Crystal	Symmetry	System	Functional	Remark	Result
In2AlPAs2	P-3m1	neutral In-on-Al antisite, 24-atom cell, from the pure elements	DFT-PBEsol	-	E_form 0.45 eV
Sc3TaNb2C6	C2/m	-	DFT (LDA)	-	average DOS within approximately ±0.4 eV of the Fermi level 0.175 states/eV per atom
cubic Al1 Ni1 Pd1 Rh1	#216	(1 1 0) facet, 4.2 Å slab	PBEsol+DMFT	-	largest long-lived d-shell local moment in the paramagnetic state 0.778 μB; largest equal-time local magnetic moment of any d shell 1.130 μB; mass enhancement m*/m 3.237
monoclinic Ge1 Si10 Sn3	#8	neutral Ge-on-Si antisite (site 2 of 10), periodic cell with 42 atoms	DFT-r2SCAN	-	average nearest-neighbor outward relaxation at the defect site 0.038 Å; largest atomic shift in the host crystal 0.040 Å
Zr3Au2Zn4	C2/m	(001) surface, 7.0 Å film	HISS	-	computed VBM–CBM gap 0.00 eV
tetragonal Ga2 Ru2 Sc1	#127	neutral Sc-on-Ru antisite, periodic cell with 30 atoms	DFT-r2SCAN	doubtful: the cell's symmetry or starting geometry may have kept it from a lower structure	average nearest-neighbor outward relaxation at the defect site 0.113 Å; largest atomic shift in the host crystal 0.211 Å
β-BiFeO3	-	(0 0 1) facet, 10.7 Å slab	DFT-HSE06	not the ground state	largest atomic spin magnetic moment 4.061 μB
monoclinic Au1 Mg4 P4 Pd9	#8	two solute atoms far from each other	HSEsol	-	average DOS within approximately ±0.4 eV of the Fermi level 0.191 states/eV per atom